DFT results

At the PBEsol level, MgCdSe₂(112̄0) in #156 (8.6 Å thick film) shows an E_vac − E_VBM of 6.20 eV.
At the PBEsol level, Sn substituting for Si in ThTc2Si2 in I4/mmm (under +1.6% of biaxial strain in the (001) plane (on the ordered crystal's own axes), 1 in 10) shows a lattice parameter along the a axis of 4.259 angstrom, a lattice parameter c of 9.832 angstrom, an average distance from the impurity site to the 5 nearest atoms of 2.627 angstrom and a per-atom volume change ΔV/V0 of 2.050 %.
At the LDA level, the (11-20) surface of Li2IrReO6 in R-3 (7.7 Å film) shows an electron work function of 5.79 eV.
According to PBE, vanadium dioxide(B) in #12 has a heat of formation of -2.37 eV per atom. In experiments on V2O4 (α, P21/c), the formation enthalpy is -341.1 kcal/mol (298 K).
At the PBE level, GeSc₂SeTe₃(0 1 0) in #44 (8.8 Å thick film) shows a computed band gap of 0.55 eV.
At the HSE06@PBE level, Cs₂RbI₃(1 1 0) in #139 (15.1 Å thick film) shows a conduction band minimum below the vacuum level of 1.31 eV.
According to PBEsol, the (111) surface of L12 TiCo3 in Pm-3m (6.1 Å film) has a surface energy γ of 2.64 J m-2.
At the r²SCAN+rVV10 level, Ta₂ReMoS₈ in #8 (remark: doubtful: it includes the strain energy of another functional's geometry) shows a heat of formation of -1.11 eV per atom.